Compound & Space group & Theory & Remark & Result \\
\hline
SrCaMnSeO₆ & I4̄ & r²SCAN & not the ground state & density 5.180 g/cm³; mean distance to the nearest neighbour 2.042 Å; lattice constant a 5.412 Å; lattice constant c 7.827 Å; mean distance from Sr to its 12 nearest neighbours 2.738 Å; mean distance from Ca to its 12 nearest neighbours 2.732 Å \\
RePt₅ & Cmmm & r²SCAN & - & density 21.25 g/cm³; mean distance to the nearest neighbour 2.728 Å; lattice constant a 3.899 Å; lattice constant b 11.86 Å; lattice constant c 3.925 Å; mean distance from the Re site to its 12 nearest neighbours 2.746 Å \\